Computed values

Crystal, Symmetry, Theory, Result
CuSn6Ti10, "P-31m, #162", r2SCAN, mean atoms-in-molecules (AIM) charge on Ti 1.08 e; mean atoms-in-molecules (AIM) charge on Cu -1.29 e; mean atoms-in-molecules (AIM) charge on Sn -1.59 e
C24H24N6O8S2Zn, "P-1, #2", r²SCAN+rVV10, mean atoms-in-molecules (AIM) charge on N -0.75 e; mean atoms-in-molecules (AIM) charge on H 0.24 e; mean atoms-in-molecules (AIM) charge on Zn 1.40 e; mean atoms-in-molecules (AIM) charge on C 0.06 e; mean atoms-in-molecules (AIM) charge on O -1.37 e; mean atoms-in-molecules (AIM) charge on S 3.37 e
Be2PdZr2, "P4/mbm, #127", r2SCAN, mean atoms-in-molecules (AIM) charge on Zr 1.34 e; mean atoms-in-molecules (AIM) charge on Pd -2.17 e
TiPt3Zn2, P4/mmm, r2SCAN, mean atoms-in-molecules (AIM) charge on Ti 1.49 e; mean atoms-in-molecules (AIM) charge on Pt -0.91 e; mean atoms-in-molecules (AIM) charge on Zn 0.63 e